Calculated properties

mBJ run on Ge2ZrHfO6 in P4/mmm (remark: doubtful) finished: effective mass of electrons = 0.36 mₑ